{"formula": "Cu", "sg": "Fm-3m, no. 225", "case": "interstitial hydrogen atom paired with a substitutional phosphorus atom on the copper site, 108-site supercell, pair separation 4.01 Å, 1 common host neighbor, H coordinated by 6 Cu", "xc": "DFT-r2SCAN", "remark": "not checked against measurements", "pair binding energy (positive when binding is favorable) [eV]": -0.019}
{"formula": "Al", "sg": "Fm-3m, no. 225", "case": "F-O complex (off-center substitutional F at the Al site, interstitial O), 108-atom host supercell", "xc": "RPBE on rescaled r2SCAN geometries", "remark": "not checked against measurements; takes r2SCAN's k-mesh correction, which is too large for this functional; may include binding to the vacancy beside F; the interaction reaches far, so further shells and periodic images may matter", "Eb of the most stable configuration found (Eb > 0 for attraction) [eV]": 0.288}
{"formula": "one Mo atom on free-standing monolayer 1H-MoS2 with two neighbouring empty S columns", "xc": "rev-vdW-DF2 on r2SCAN+rVV10 geometries", "remark": "the same calculation in r2SCAN+rVV10 missed its lab check", "depth of the deepest binding site below the free-atom energy (positive if bound) [eV]": 5.58, "energy at the most stable site relative to an adatom on the pristine sheet [eV]": -3.88}
{"formula": "Cu single atom on suspended monolayer h-BN containing a four-atom vacancy cluster (B + 3 nearest neighbours)", "xc": "rev-vdW-DF2 on r2SCAN+rVV10 geometries", "remark": "the same calculation in r2SCAN+rVV10 missed its lab check", "depth of the deepest binding site below the free-atom energy (positive if bound) [eV]": 1.53, "energy at the most stable site relative to an adatom on the pristine sheet [eV]": -1.18}